formula	system	functional	remark	E_seg at the most stable site, relative to a bulk MoSi2 interstitial site (negative = bound) [eV]
interstitial H at the (114)[1-10] symmetric tilt grain boundary in C11b MoSi2	one solute atom per 0.81 nm²	RPBE	not checked against measurements	-0.85